Simulation summary

formula; space group; case; functional; remark; result
Sc2FeCo3; R-3m; Ni substituting for Fe, 1 in 4; r2SCAN meta-GGA; -; "density of states within about 0.4 eV of the Fermi level 0.754 states/eV per atom; spin polarisation near the Fermi level -45.01 %; net spin moment of the cell 18.5 μB; largest spin moment on one atom 2.604 μB"
Co2PdPt3Si6; Pmm2, no. 25; -; r2SCAN meta-GGA; -; "density of states within about 0.4 eV of the Fermi level 0.271 states/eV per atom; shear modulus (Hill average) 82.66 GPa; Young's modulus (Hill average) 217.1 GPa; Poisson's ratio (Hill average) 0.313; longitudinal speed of sound in a polycrystal 5.465 km/s; transverse speed of sound in a polycrystal 2.850 km/s"
IrPd3Ge2Si2; Pm; -; DFT (PBEsol); -; "density of states within about 0.4 eV of the Fermi level 0.258 states/eV per atom; shear modulus (Hill average) 69.77 GPa; Young's modulus (Hill average) 184.2 GPa; Poisson's ratio (Hill average) 0.320"
Ca3GaO; Pm-3m, no. 221; Ga-site Hg (Hg_Ga), 1/7 substitution; r2SCAN+SOC; -; density of states within about 0.4 eV of the Fermi level 0.503 states/eV per atom
CuInTe2; R3m; neutral In-on-Cu antisite, 28-atom cell; rev-vdW-DF2; -; density of states within about 0.4 eV of the Fermi level 0.245 states/eV per atom
face-centered cubic Ni; -; substitutional W dopant (W_Ni), W doping level: 12.5%; DFT (PBEsol); -; "density of states within about 0.4 eV of the Fermi level 1.267 states/eV per atom; spin polarisation near the Fermi level -11.42 %"
Fe3SiW2; P63/mmc, no. 194; W-site Hf (Hf_W), Hf doping level: 25%; rev-vdW-DF2; -; "density of states within about 0.4 eV of the Fermi level 1.101 states/eV per atom; spin polarisation near the Fermi level -23.38 %; net spin moment of the cell 7.525 μB; largest spin moment on one atom 1.367 μB"
ClHgIn; I4/mmm, no. 139; Hg-site Zn (Zn_Hg), Zn doping level: 10%; HSE06 hybrid DFT; doubtful: the k-mesh, or the interpolation on it, may be too coarse; density of states within about 0.4 eV of the Fermi level 0.085 states/eV per atom
Ni7Au2; P-31m; -; mBEEF; doubtful: the cells may be in different spin or electronic states, so their differences needn't come from the stated change; "density of states within about 0.4 eV of the Fermi level 0.959 states/eV per atom; spin polarisation near the Fermi level -65.52 %; largest spin moment on one atom 0.813 μB"
ordered Ta0.5Nb0.5MoS4; Pmm2, no. 25; Nb-site Bi (Bi_Nb), 1/4 substitution; rVV10; -; density of states within about 0.4 eV of the Fermi level 0.256 states/eV per atom
TaNb4Cu4Si4; I4/m; -; HSE06 hybrid DFT; -; density of states within about 0.4 eV of the Fermi level 0.238 states/eV per atom
Au3Pt5Ti; Imm2, no. 44; -; DFT (PBEsol); -; "density of states within about 0.4 eV of the Fermi level 0.584 states/eV per atom; energy of mixing from TiPt8 and TiAu8 in the I4/mmm structure 12.91 meV/atom"
As3Sc8Se4; C2/m, no. 12; As-site Al (Al_As) (site 2 of 2), 1/6 substitution; HSEsol; -; density of states within about 0.4 eV of the Fermi level 0.370 states/eV per atom
ordered NbWS3.5Te0.5; P1, no. 1; -; optB86b-vdW; -; density of states within about 0.4 eV of the Fermi level 0.492 states/eV per atom
A15 SbV3; -; Sb-site Ga (Ga_Sb), 1/8 substitution; HSEsol; -; density of states within about 0.4 eV of the Fermi level 0.504 states/eV per atom
ordered Sn0.5Ge0.5; P-4m2, no. 115; -; BEEF-vdW; -; density of states within about 0.4 eV of the Fermi level 0.160 states/eV per atom